the dissociative (e,2e) reaction of gas-phase GeHI₃ leading to neutral GeHI₂ and the I⁺ ion was studied in r2SCAN-D4//ωB97X-D3(BJ) (remark: not checked against measurements), where its E_th (thermochemical, 0 K) equals 12.81 eV.

the gas-phase electron-impact dissociative ionization Ag(OH) + e⁻ → Ag⁺ + OH + 2e⁻ was studied in CCSD(T)//ωB97X-D3(BJ) (remark: not checked against measurements), where its E_th (thermochemical, 0 K) equals 9.94 eV.

Within ωB97M-V//ωB97X-D3(BJ), gaseous In(MeCp)Me2 (name: dimethyl(methylcyclopentadienyl)indium) is found to have an In 5p component of the MO hosting the attached electron after anion rearrangement of 45 %, an In 5s component of the MO hosting the attached electron after anion rearrangement of 21 %, a C 2p component of the MO hosting the attached electron after anion rearrangement of 19 %, a H 1s component of the MO hosting the attached electron after anion rearrangement of 4 %, a fraction of the rearranged anion's excess-electron orbital lying outside the occupied free-atom shells of 6 % and a root-mean-square radius of the orbital occupied by the excess electron in the rearranged anion of 2.4 Å.

a free pair of neutral magnesium and iodine atoms (lowest-energy state found, with respect to the isolated atoms) was studied in scalar-relativistic MP2 (remark: not checked against measurements), where its interaction potential at an internuclear distance of 1.1 Å equals 74.63 eV, its interaction potential at an internuclear distance of 1.2 Å equals 51.38 eV, its interaction potential at an internuclear distance of 1.3 Å equals 35.93 eV, its interaction potential at an internuclear distance of 1.4 Å equals 25.09 eV, its interaction potential at an internuclear distance of 1.5 Å equals 17.19 eV and its interaction potential at an internuclear distance of 1.6 Å equals 11.35 eV.

Vacancy-mediated boron diffusion on the silicon sublattice in 4H-SiC (path: the lowest for long-range travel within one plane, charge -2) was studied in GGA-PBEsol (remark: the pair may not be bound; not checked against measurements), where its migration barrier equals 3.27 eV.

the sublimation 1/4 Cu4(C3H9O3P)4(O2CCF3)4(s) → CuC5F3H9O5P(g) (C3H9O3P has SMILES COP(OC)OC) (molecular crystal, SG P-1, 2 f.u./primitive cell, disordered structure treated as ordered) was studied in r2SCAN+rVV10//rev-vdW-DF2 (remark: the same calculation in rev-vdW-DF2 missed its lab check on differences between like compounds), where its static energy of sublimation ΔE_sub, phonons and molecular vibrations excluded equals 170.5 kJ/mol and its ΔH_subl at T = 298 K equals 165.9 kJ/mol.

vacancy-compensated Y-doped HfO₂ (monoclinic, P21/c) with 18.8% Y on cation sites and 4.69% vacancies on O sites (fully relaxed Hf₂₆Y₆O₆₁ supercell, one special quasi-random structure) was studied in LDA, where its average clamped static dielectric constant equals 16.7, its smallest principal static relative permittivity, strain-clamped equals 14.9, its intermediate principal low-frequency dielectric constant at constant strain, ionic plus electronic equals 17.1 and its largest principal static ε_r at constant strain equals 18.1.

An O atom (bonded to 1 In and 3 Zn; 3.43 Å from the defect) at an O vacancy (charge +2; the missing O was bonded to 2 In and 1 Ga; nearest metals In at 2.2 Å, Ga at 2.5 Å, In at 2.5 Å, Zn at 3.4 Å and In at 3.9 Å) in amorphous phase of In-Ga-Zn-O with 1:1:2 cation stoichiometry was studied in LAK on r2SCAN geometries (remark: such values missed their lab check; a learned potential made the glass; includes a lasting rearrangement of the glass), where its nuclear quadrupole coupling constant C_Q of ¹⁷O equals -2.72 MHz.

the aqueous conversion of [Zr(C2H4NO2)(OH)3(H2O)] (distorted octahedral, singlet, ligand bound by 1 amine N and 1 carboxyl O) to [Zr(C2H4NO2)(OH)3(H2O)2] (capped octahedral, singlet, ligand bound by 1 amine N and 1 carboxyl O) (balanced by liquid water; ligand, in any protonation state: glycinate) was studied in ωB97M-V/SMD//B3LYP-D4 with no outer waters (remark: not checked against measurements), where its standard free energy change ΔG° at 25 °C equals 11.6 kJ/mol.

Within PBEsol on r2SCAN geometries, Zr on Al's site in NiAl in Pm-3m (remark: not checked against measurements) is found to have a dissolution energy of Zr with elemental bulk Zr and Al as reference states of 1.06 eV.

the reaction CH₃NC(CH₃)O* + O* → CH₃C(O)NCH₂* + OH* on the Rh(111) surface was studied in rev-vdW-DF2 (remark: this method missed its lab check), where its activation energy relative to the separately adsorbed reactants equals 1.37 eV.

gaseous Mo(OH)⁻ (quintet, anion of: hydroxomolybdenum) was studied in PBE0-D3(BJ)//ωB97X-D3(BJ), where its septet electronic energy relative to the quintet equals 0.11 eV.